| formula | symmetry | case | functional | remark | result | experiment |
|---|---|---|---|---|---|---|
| NaLiV2Se3S | C2/m | - | PBEsol | doubtful: the gap is so narrow that the bands may be inverted | mh* (harmonic average over directions) 1.188 m0 | - |
| stannite-type Cu2HgGeTe4 | - | - | HSE06 | - | computed band-gap energy 0.4 eV | - |
| Rb4O8ICl3 | Imm2, no. 44 | - | PBEsol | - | volume 20 Å^3/atom | - |
| Mg2RhAu | Fm-3m, no. 225 | neutral rhodium on the magnesium site (RhMg), 32 atoms/cell | r2SCAN | - | mean outward relaxation of the nearest neighbours around the defect 0.007 Å; largest displacement magnitude among host-lattice atoms 0.049 Å | - |
| K2NiF4-type potassium tetrafluorocobaltate(II) | I4/mmm, no. 139 | (0 0 1) face, 13.0 Å thick film | LDA | - | average DOS within approximately ±0.2 eV of the Fermi level 0.645 states/eV per atom; spin polarisation near the Fermi level -97.73 %; maximum spin magnetic moment on a single atom 2.628 μB | - |
| Hf2FeCo6 | C2/m | - | OFR2 | - | computed band-gap energy 0.0 eV | - |
| MnGeO3 (manganese metagermanate) | Cmcm, no. 63 | neutral germanium vacancy (VGe), 30-atom cell, μi = μi(pure element) | r2SCAN-L | not the ground state; doubtful: it includes the strain energy of another functional's geometry | formation energy E_f 1.4 eV | - |
| MgGeSn2O6 | R3, no. 146 | substitutional gallium impurity at the tin site (GaSn) (site 2 of 2), 1 out of 8 | GW (G₀W₀@HSE06) | doubtful | computed max. energy gap near EF 2.088 eV | - |
| Ru4Ni3 | C2/m, no. 12 | (0 0 1) face, 15.2 Å thick film | LDA | - | workfunction 4.6 eV | - |
| CaLa2CoO6 | R-3, no. 148 | substitutional zirconium impurity at the lanthanum site (ZrLa), 1 out of 8 | PBEsol | - | substitutional energy -0.4 eV | - |
| TiNb4TaC6 | P1, no. 1 | neutral carbon vacancy (VC) (next to 4 Nb and 2 Ti), 36 atoms/cell | r2SCAN+SOC | - | average DOS within approximately ±0.4 eV of the Fermi level 0.323 states/eV per atom | - |
| HfS3 (hafnium trisulfide) | P2_1/m, no. 11 | - | HSE06 | - | computed max. energy gap near EF 1.964 eV; computed HOMO-LUMO gap 1.964 eV | optical gap 2.8 eV (ZrSe3 type, optical absorption) |
| TaPd14Cu | P4/mmm, no. 123 | neutral copper on the palladium site (CuPd) (site 5 of 5), 32-atom cell, μi = μi(pure element) | r2SCAN+SOC | doubtful: it includes the strain energy of another functional's geometry | formation energy E_f 0.0 eV | - |
| trigonal GST-427 | - | neutral tellurium vacancy (VTe) (site 2 of 4), 52-atom cell, μi = μi(pure element) | r2SCAN+rVV10 | - | formation energy E_f 1.6 eV | - |
| YCuSe2 | P2_1/c, no. 14 | substitutional lanthanum impurity at the yttrium site (LaY), 1 out of 8 | PET-MAD-S 1.6 (machine-learned potential) | - | substitutional energy -0.4 eV | - |
| CoNi4 | C2/m, no. 12 | (1 0 0) face, 7.1 Å thick film | PBEsol+DMFT | - | maximum long-time d-shell magnetic moment in the paramagnetic phase 1.327 μB; largest equal-time local magnetic moment of any d shell 1.776 μB; quasiparticle mass renormalization 3.076 | - |
| SrHOCl | P63mc | Te substituting for Cl, 1 in 8 | PBEsol | - | computed max. energy gap near EF 3.341 eV; computed HOMO-LUMO gap 0.000 eV | - |
| AuSnSb2 | I-42d | - | r2SCAN | - | lattice parameter a 6.410 Å; unit cell dimension c 12.63 Å; theoretical density 7.155 g/cm³; mean nearest-neighbor separation 2.718 Å; shortest nearest-neighbor distance 2.670 Å | - |
| Mn2FePt2Ni7 | Cmmm | neutral Mn vacancy, 24-atom cell | PBEsol | - | average DOS within approximately ±0.4 eV of the Fermi level 1.073 states/eV per atom; spin polarisation near the Fermi level -7.63 %; net magnetic moment of the simulation cell (spin only) 24.85 μB; maximum spin magnetic moment on a single atom 3.227 μB | - |
| Sn2GeSi | Pm, no. 6 | substitutional bismuth impurity at the tin site (BiSn) (site 4 of 6), 1 out of 12 | vdW-DF3-opt1 | doubtful: it includes the strain energy of another functional's geometry | substitutional energy 0.7 eV | - |
| BaCd | Pm-3m, no. 221 | (1 1 0) face, 14.7 Å thick film | HSE06 | - | computed band-gap energy 0.0 eV | - |
| SrCu4As2 | P4_2/mnm, no. 136 | substitutional silver impurity at the copper site (AgCu), 1 out of 16 | LDA | doubtful: it includes the strain energy of another functional's geometry | substitutional energy 0.1 eV | - |
| ε-tantalum nitride | P-62m, no. 189 | substitutional chromium impurity at the tantalum site (CrTa) (6-fold site), with 11.1% chromium | PBEsol | doubtful: this method may have relaxed the cell to another structure than the given one | average DOS within approximately ±0.4 eV of the Fermi level 0.256 states/eV per atom; spin polarisation near the Fermi level 52.85 %; net magnetic moment of the simulation cell (spin only) 1.413 μB; maximum spin magnetic moment on a single atom 1.421 μB | - |
| D019 WIr3 | - | substitutional rhodium impurity at the tungsten site (RhW), 1 out of 6 | MS-PBEl | doubtful: it includes the strain energy of another functional's geometry | substitutional energy 1.9 eV | - |